1. (0001) In15SnO24 surface (No. 148): DFT-r2SCAN (remark: on (0001), next to In and O) kinetic barrier to dissociation of surface-bound H2 with the r2SCAN meta-GGA 0.64 eV, ΔE‡_diss from H2(g) (r²SCAN) 0.575 eV, TS energy for H2 bond scission calculated with the r2SCAN meta-GGA 0.58 eV
2. (100) BaIn6Sn surface (No. 123): DFT-r2SCAN (remark: on the BaIn2Sn side of (100), next to Ba and In) kinetic barrier to dissociation of surface-bound H2 with the r2SCAN meta-GGA 0.99 eV, ΔE‡_diss from H2(g) (r²SCAN) 0.908 eV, r2SCAN dissociative adsorption energy of H2 (adjacent fragments) 0.52 eV, TS energy for H2 bond scission calculated with the r2SCAN meta-GGA 0.91 eV
3. (112) D022 tantalum trialuminide surface: DFT-r2SCAN (remark: on (112), next to Ta) kinetic barrier to dissociation of surface-bound H2 with the r2SCAN meta-GGA 0.09 eV, r2SCAN dissociative adsorption energy of H2 (adjacent fragments) -1.33 eV, TS energy for H2 bond scission calculated with the r2SCAN meta-GGA -0.82 eV
4. (10-14) α-NaVO2 surface: DFT-r2SCAN (remark: on (10−14), next to V) kinetic barrier to dissociation of surface-bound H2 with the r2SCAN meta-GGA 1.67 eV, ΔE‡_diss from H2(g) (r²SCAN) 1.589 eV, r2SCAN dissociative adsorption energy of H2 (adjacent fragments) 0.73 eV, TS energy for H2 bond scission calculated with the r2SCAN meta-GGA 1.59 eV
5. (110) Ag2MgGeS4 surface (No. 82): DFT-r2SCAN (remark: on (110), next to Ag, Mg and S) kinetic barrier to dissociation of surface-bound H2 with the r2SCAN meta-GGA 0.77 eV, ΔE‡_diss from H2(g) (r²SCAN) 0.544 eV, TS energy for H2 bond scission calculated with the r2SCAN meta-GGA 0.54 eV
6. (011) BaTeS3 surface (No. 62): DFT-r2SCAN (remark: on (011), next to Ba, S and Te) kinetic barrier to dissociation of surface-bound H2 with the r2SCAN meta-GGA 1.49 eV, ΔE‡_diss from H2(g) (r²SCAN) 1.426 eV, TS energy for H2 bond scission calculated with the r2SCAN meta-GGA 1.43 eV
7. delafossite CuAlO2 (R-3m), (01-12) surface: DFT-r2SCAN (remark: on (01−12), next to Cu and O) kinetic barrier to dissociation of surface-bound H2 with the r2SCAN meta-GGA 1.08 eV, ΔE‡_diss from H2(g) (r²SCAN) 0.993 eV, r2SCAN dissociative adsorption energy of H2 (adjacent fragments) 0.59 eV, TS energy for H2 bond scission calculated with the r2SCAN meta-GGA 0.99 eV
8. Mg2Cd3Se5 (I-4m2), (1110) surface: DFT-r2SCAN (remark: on (1 1 10), next to Cd and Se) kinetic barrier to dissociation of surface-bound H2 with the r2SCAN meta-GGA 1.46 eV, ΔE‡_diss from H2(g) (r²SCAN) 1.346 eV, r2SCAN dissociative adsorption energy of H2 (adjacent fragments) 1.15 eV, TS energy for H2 bond scission calculated with the r2SCAN meta-GGA 1.35 eV
9. Zr2O (P312), (11-22) surface: DFT-r2SCAN (remark: on (11−22), next to Zr) kinetic barrier to dissociation of surface-bound H2 with the r2SCAN meta-GGA 0.10 eV, r2SCAN dissociative adsorption energy of H2 (adjacent fragments) -1.74 eV, TS energy for H2 bond scission calculated with the r2SCAN meta-GGA -0.37 eV
10. SrPt2Zn4 (P42/mnm), (100) surface: DFT-r2SCAN (remark: on (100), next to Pt) kinetic barrier to dissociation of surface-bound H2 with the r2SCAN meta-GGA 0.37 eV, ΔE‡_diss from H2(g) (r²SCAN) 0.291 eV, r2SCAN dissociative adsorption energy of H2 (adjacent fragments) -0.11 eV, TS energy for H2 bond scission calculated with the r2SCAN meta-GGA 0.29 eV
11. TiTa2B4 (Immm), (112) surface: DFT-r2SCAN (remark: on (112), next to Ta) kinetic barrier to dissociation of surface-bound H2 with the r2SCAN meta-GGA 0.09 eV, r2SCAN dissociative adsorption energy of H2 (adjacent fragments) -1.16 eV, TS energy for H2 bond scission calculated with the r2SCAN meta-GGA -0.40 eV
12. (10-14) LaLuO2 surface (No. 166): DFT-r2SCAN (remark: on (10−14), next to La) kinetic barrier to dissociation of surface-bound H2 with the r2SCAN meta-GGA 0.06 eV, TS energy for H2 bond scission calculated with the r2SCAN meta-GGA -0.06 eV
13. La3FeBr3 (P21/m), (001) surface: DFT-r2SCAN (remark: on (001), next to Fe and La) kinetic barrier to dissociation of surface-bound H2 with the r2SCAN meta-GGA 0.63 eV, ΔE‡_diss from H2(g) (r²SCAN) 0.564 eV, r2SCAN dissociative adsorption energy of H2 (adjacent fragments) -1.35 eV, TS energy for H2 bond scission calculated with the r2SCAN meta-GGA 0.56 eV
14. (102) BaMg4Si3 surface (No. 123): DFT-r2SCAN (remark: on (102), nearest to Ba and Si) kinetic barrier to dissociation of surface-bound H2 with the r2SCAN meta-GGA 0.50 eV, ΔE‡_diss from H2(g) (r²SCAN) 0.421 eV, r2SCAN dissociative adsorption energy of H2 (adjacent fragments) 0.23 eV, TS energy for H2 bond scission calculated with the r2SCAN meta-GGA 0.42 eV
15. (0001) Mo6Fe7 mu phase surface: DFT-r2SCAN (remark: on the Mo side of (0001), next to Mo) kinetic barrier to dissociation of surface-bound H2 with the r2SCAN meta-GGA 0.02 eV, TS energy for H2 bond scission calculated with the r2SCAN meta-GGA -0.55 eV
16. tetragonal LaVO4 (I41/amd), (100) surface: DFT-r2SCAN (remark: on (100), nearest to La and O) kinetic barrier to dissociation of surface-bound H2 with the r2SCAN meta-GGA 1.76 eV, ΔE‡_diss from H2(g) (r²SCAN) 1.654 eV, r2SCAN dissociative adsorption energy of H2 (adjacent fragments) 1.39 eV, TS energy for H2 bond scission calculated with the r2SCAN meta-GGA 1.65 eV